First-principles data

When aluminum nitride (AlN) (+0.8% biaxial strain in the (11-20) plane) is calculated with GW (G0W0 from PBE), the calculated smallest valence-to-conduction band gap at the same k-point is 5.699 eV. Experiment gives unstrained AlN (hexagonal, P63mc) a band gap of 6.28 eV (0 K).